DFT results

•Si≡(Ge,O,Si) dangling bond near the interface of the HfO₂/SiO₂/Si₀.₅Ge₀.₅(001) stack with the Si₀.₅Ge₀.₅ strained to Si, 0.7 Å into the Si0.5Ge0.5 from interface 1, the upper (001) face of Si0.5Ge0.5 against SiO2, total charge 0, reaction: among the atoms of Si• + H2S, a step that breaks Ge-Si, Hf-S and S-H and forms Si-H and Si-S / r²SCAN (remark: one path at one site in one model; a more direct path may be much lower; not checked against measurements) / TS energy referenced to the separated reactants, neutral dangling bond and gas-phase H₂S: 0.91 eV
Ge(110):H (one H per top Ge atom) after 0.7 nm⁻² of the H is displaced by Cl, cell area 1.36 nm² / r2SCAN+rVV10 / mean Bader charge before modification of surface Ge bonded to 1 Cl of the added atoms: 0.31 e / ⟨q_Bader⟩ after modification, surface Ge coordinated by 1 added Cl: 0.44 e / average backbond length to Ge before the modification for surface Ge bound to 1 of the added Cl (intact backbonds only): 2.433 Å / avg. Ge-Ge back bond length, modified surface, intact bonds, surface Ge with 1 added Cl: 2.435 Å
dmap(ads) + H₂O₂(ads) → Hdmap(ads) + OOH(ads) on Cu(111), Hdmap: 1-dimethylamino-2-propanol, dmap: 1-dimethylamino-2-propoxide / rev-vdW-DF2 (remark: not checked against measurements) / surface reaction energy ΔE, each adsorbate in its own cell: 0.19 eV
amorphous In-Ga-Zn oxide (In:Ga:Zn = 1:1:4), metal atom (of those within 4 Å) whose 1s level changes most at an O vacancy (charge +2) / LAK on r2SCAN geometries (remark: such values missed their lab check; a learned potential made the glass; some sites include a lasting rearrangement of the glass) / absolute ⁶⁷Zn C_Q (mean of 17 sites where that metal is Zn): 47.0 MHz / lowest absolute value of C_Q(⁶⁷Zn) across 17 Zn-occupied sites: 19.5 MHz / maximum magnitude of the ⁶⁷Zn quadrupolar coupling constant C_Q over 17 sites where that atom is Zn: 56.3 MHz / standard deviation (1σ) of the magnitude of the ⁶⁷Zn quadrupolar coupling constant C_Q over 17 Zn sites: 10.6 MHz / average of abs(C_Q) for zinc-67 over the 13 sites where it is bound to 3 O: 51.4 MHz
polar orthorhombic Hf₀.₅Zr₀.₅O₂ (space group Pca2_1) with 9.38% of the cations replaced by Sc and 9.38% by V, cell and ions relaxed to zero stress, single Hf₁₃Zr₁₃Sc₃V₃O₆₄ SQS cell / HSE06 / direction-averaged clamped-strain static permittivity: 28.4 / long-axis (a) static dielectric constant, strain-clamped: 24.1 / clamped static relative permittivity along b: 29.8 / low-frequency dielectric constant along [001], the polar axis, at constant strain: 31.2
the gas-phase oxidative addition Ir(hfac)(CO) + SiH2Cl2 → IrH(SiHCl2)(hfac)(CO), hfac: hexafluoroacetylacetonate / ωB97X-D3(BJ) / d(Si–H) of the broken bond in the product: 2.40 Å / Mayer bond index for the cleaved Si-H bond in the product: 0.12 / length of the newly formed Ir–Si bond in the product: 2.26 Å / Ir-Si Mayer BO (bond formed, product): 1.08 / length of the newly formed Ir–H bond in the product: 1.57 Å / Ir-H Mayer BO (bond formed, product): 0.84
freestanding ZrO₂ membrane with (100) faces and 6 cation layers, derived from the polar oIII polymorph (Pca2_1), polar axis c, 1×2 cell, bare, doped with 1 N for O and 1 F for O per 51 Å² cell, dopants in the middle layers / r2SCAN+rVV10 (remark: not checked against measurements; the doped film is only metastable) / energy of solution of N from HF and NH₃, releasing H₂O: 1.911 eV per N / magnitude of the change in the vacuum-level step ΔE_vac due to doping: 0.14 eV
an O vacancy near the interface of amorphous HfO2 on monolayer MoS2, 1.6 Å into the amorphous HfO2 from interface 2, at a site bonded to 3 Hf, Fermi level at the VBM of monolayer MoS2, against O2 molecules / HSE06+D3(BJ) (remark: one site in one model; the defect moves or rebonds away from this site; not converged with the cell's size; a lower structure may be missing; not checked against measurements) / defect formation energy E_f for q = +2: -1.31 eV
C on O's site with added H near the interface of amorphous SiO2 on amorphous InGaZnO4 (model 2), 6.6 Å into the amorphous InGaZnO4 from interface 1 / HSE06 (remark: one site in one model; includes a wider rearrangement of the stack; an unsure charge correction; not checked against measurements) / H binding energy relative to interstitial H 5.0 Å into a-InGaZnO₄, positive if bound, EF at the CBM of a-InGaZnO₄: 0.49 eV
the reaction Ni(PF3)4* → Ni(PF3)3* + PF3* on Al/Ni-terminated NiAl(110) precovered with 1.8 PF3 per nm², 1.64 nm² cell / rev-vdW-DF2 / length of the breaking Ni-P bond in the transition state: 3.54 Å / magnitude of the TS imaginary frequency with the slab atoms held fixed: 38 cm^-1 / net Bader charge of the adsorbate at the transition state: -0.14 e / zero-point vibrational energy correction to the forward reaction barrier: -0.06 eV
cubic Y₂O₃ in Ia3̄, nickel interstitial / r²SCAN / closest nickel–oxygen distance, charge state +4: 1.95 Å / closest nickel–oxygen distance, charge state +3: 1.95 Å / closest nickel–oxygen distance, charge state +2: 2.14 Å / closest nickel–oxygen distance, charge state 0: 1.81 Å / closest nickel–oxygen distance, charge state -1: 1.81 Å / closest nickel–oxygen distance, charge state -2: 1.82 Å
regular O atom (as a self-trapping site) near the interface of amorphous HfO2 on amorphous In3GaZn2O8, distance to interface 1 = 1.3 Å, in a-In₃GaZn₂O₈, nearest neighbors 1 × Hf, 2 × In / HSE06 (remark: one site in one model; shallow levels aren't counted) / stable charge state at the a-In₃GaZn₂O₈ VBM: 2 e / stable charge q with the Fermi energy at the amorphous In₃GaZn₂O₈ conduction-band edge: 0.00 e
alpha-Al₂O₃, substitutional fluorine on the oxygen site paired with substitutional lanthanum on the aluminum site, charge 0, spin 1/2, about C1 symmetry, nucleus: O with 4 Al at 1.87 to 2.01 Å, 1.9 Å from the atom with the most spin / PBEsol on HSE06 geometries (remark: this charge is never the stable one) / isotropic part of the ¹⁷O hyperfine tensor: -63.7 MHz / ¹⁷O dipolar hyperfine coupling T (A∥ = a_iso + 2T): -4.46 MHz / e²qQ/h for ¹⁷O: 1.65 MHz / atomic spin population (Voronoi partitioning): 0.049 electrons
cubic BN, boron-site vacancy paired with a hydrogen interstitial, spin-3/2 defect with charge +1 in a roughly C_3v configuration / HSE06 (remark: a state with opposed spins is lower; not HSE06's ground state) / total net spin on boron atoms: -0.04 electrons / total net spin on hydrogen atoms: 0.08 electrons / total net spin on nitrogen atoms: 2.95 electrons
the reaction SiH3N(CH3)2* → N(CH3)2* + SiH3* on Si-terminated MnP-type RhSi(011) (axes b < a < c) precovered with 7.6 Cl per nm², 1.58 nm² cell / r2SCAN+rVV10//rev-vdW-DF2 (remark: the same calculation in rev-vdW-DF2 missed its lab check on clean surfaces' barriers; the layer rearranges into a higher form than its reference, and a lower one may exist) / transition-state energy relative to the adsorbed reactant: 0.52 eV
hydroxylated (0001) surface of hexagonal La₂O₃ with 10.0 OH groups per nm², O atom (in C2H3O2; bonded to C, and to 2 La of the surface; accepting an H bond from O) of the adsorbed product of the step OH* + AcOH → OAc* + H2O, at a coverage of 0.83/nm² / r2SCAN ΔSCF on r2SCAN+rVV10 geometries (remark: not checked against measurements; one of several forms of this termination; the surface is metastable, as it has a lower form; the product may have lower forms) / O 1s BE shift, initial-state part (reference: O bonded to C in gas-phase AcOH): -0.64 eV